{"compound": "Ga₅InP₃Sb₃", "space_group": "Pm, No. 6", "method": "GGA-PBEsol", "average nearest-neighbor distance around Sb (CN = 4) [Å]": 2.631}
{"compound": "BGaPSb", "space_group": "I2₁2₁2₁, No. 24", "method": "GGA-PBE", "average nearest-neighbor distance around Sb (CN = 4) [Å]": 2.490}
{"compound": "As₄Ga₃In₃Sb₂", "space_group": "Cm, No. 8", "method": "GGA-PBEsol", "average nearest-neighbor distance around Sb (CN = 4) [Å]": 2.716, "average nearest-neighbor distance around As (CN = 4) [Å]": 2.562}
{"compound": "As₂Ga₆P₃Sb", "space_group": "Cm, No. 8", "method": "GGA-PBEsol", "average nearest-neighbor distance around Sb (CN = 4) [Å]": 2.574, "average nearest-neighbor distance around P (CN = 4) [Å]": 2.379}
{"compound": "As₃B₁₂Bi₂P₆Sb", "space_group": "Pm, No. 6", "method": "r²SCAN", "average nearest-neighbor distance around Sb (CN = 4) [Å]": 2.219, "average nearest-neighbor distance around Bi (CN = 4) [Å]": 2.277}
{"compound": "Al₅As₅GaSb", "space_group": "Pm, No. 6", "method": "GGA-PBEsol", "average nearest-neighbor distance around Sb (CN = 4) [Å]": 2.601, "average nearest-neighbor distance around As (CN = 4) [Å]": 2.474}